Calculated properties

| crystal | space group | theory | result |
|---|---|---|---|
| YPd | Pnma, #62 | r2SCAN | plasma energy in r2SCAN 3.80 eV; resistivity at 300 K of a square wire 8 nm wide in r2SCAN 34.4 μΩ cm; phonon-limited resistivity at 77 K by Ziman's formula in r2SCAN 5.23 μΩ cm; Drude lifetime of the electrons at 300 K in r2SCAN 12.6 fs; rise of the phonon-limited resistivity with temperature at 300 K in r2SCAN 0.348 % per K; ratio of the highest to the lowest resistivity by direction in r2SCAN 1.89 |
| Y8As4S3 | C2/m | r2SCAN | plasma energy in r2SCAN 3.07 eV; resistivity at 300 K of a square wire 8 nm wide in r2SCAN 72.9 μΩ cm; phonon-limited resistivity at 77 K by Ziman's formula in r2SCAN 6.75 μΩ cm; Drude lifetime of the electrons at 300 K in r2SCAN 11.0 fs; rise of the phonon-limited resistivity with temperature at 300 K in r2SCAN 0.368 % per K; ratio of the highest to the lowest resistivity by direction in r2SCAN 1.09 |
| HoPtGe | Pnma, #62 | r2SCAN | plasma energy in r2SCAN 4.15 eV; resistivity at 300 K of a square wire 8 nm wide in r2SCAN 37.2 μΩ cm; phonon-limited resistivity at 77 K by Ziman's formula in r2SCAN 6.83 μΩ cm; Drude lifetime of the electrons at 300 K in r2SCAN 8.3 fs; rise of the phonon-limited resistivity with temperature at 300 K 0.347 % per K; ratio of the highest to the lowest resistivity by direction in r2SCAN 1.99 |
| Hf4CN3 | R-3m, #166 | r2SCAN | plasma energy in r2SCAN 7.42 eV; resistivity at 300 K of a square wire 8 nm wide in r2SCAN 24.9 μΩ cm; phonon-limited resistivity at 77 K by Ziman's formula in r2SCAN 2.05 μΩ cm; Drude lifetime of the electrons at 300 K in r2SCAN 5.5 fs; rise of the phonon-limited resistivity with temperature at 300 K 0.419 % per K; ratio of the highest to the lowest resistivity by direction in r2SCAN 1.31 |
| NbIrSi | Pnma, #62 | the bands' velocities (r²SCAN, with PBEsol's spin-orbit correction) | plasma energy in r2SCAN 1.70 eV |
| Zr8Sn4CN3 | P-3m1 | r2SCAN | plasma energy in r2SCAN 4.88 eV; resistivity at 300 K of a square wire 8 nm wide in r2SCAN 23.6 μΩ cm; phonon-limited resistivity at 77 K by Ziman's formula in r2SCAN 2.87 μΩ cm; Drude lifetime of the electrons at 300 K in r2SCAN 9.6 fs; rise of the phonon-limited resistivity with temperature at 300 K 0.392 % per K; ratio of the highest to the lowest resistivity by direction in r2SCAN 6.12 |
| Li6Mg3Ga | P2_1/m, #11 | r2SCAN | plasma energy in r2SCAN 5.05 eV; resistivity at 300 K of a square wire 8 nm wide in r2SCAN 26.6 μΩ cm; phonon-limited resistivity at 77 K by Ziman's formula in r2SCAN 3.69 μΩ cm; Drude lifetime of the electrons at 300 K in r2SCAN 8.8 fs; rise of the phonon-limited resistivity with temperature at 300 K in r2SCAN 0.368 % per K; ratio of the highest to the lowest resistivity by direction in r2SCAN 1.76 |
| NiAuSn2 | P-3m1, #164 | the bands' velocities (r²SCAN, with PBEsol's spin-orbit correction) | plasma energy in r2SCAN 6.25 eV |